Task: estimate the DFT-HSE06 result for WC-type niobium nitride (+3% shear deformation between [0001] and [11-20]).
Answer: calculated bandgap 0.00 eV
Experimentally, unstrained NbN (phase not stated) has a band gap of 0 eV (a metal, no gap).

Task: estimate the B1WC result for InAl5As5Sb [Cm] (-0.8% uniaxial strain along [010]).
Answer: calculated bandgap 1.66 eV

Q: What does DFT-HSE06 give for CuSc₄AlTe₈ [P-42m, No. 111]?
A: The calculated bandgap is 1.60 eV.

Q: What does DFT-HSE06 give for SrCa5Se6 [C2/m]?
A: The calculated bandgap is 3.05 eV.

Task: estimate the PBE0-1/3 result for Ga₂Al₄P₃Sb₃ [P-4m2, No. 115] (P-4m2-type order, 22% pairs of dissimilar atoms).
Answer: calculated bandgap 2.22 eV

Task: estimate the PBEsol+SOC result for Ru₂PtAl₃ [P4/mmm, No. 123].
Answer: calculated bandgap 0.00 eV

Q: What does DFT-HSE06 give for Nb₅Ge₃ [I4/mcm, No. 140]?
A: The calculated bandgap is 0.00 eV.
In the lab, it shows a band gap of 0 eV (a metal, no gap).

Q: What does DFT-HSE06 give for Al2SSe2 [I41md] (-2.4% uniaxial strain along [110])?
A: The calculated bandgap is 3.59 eV.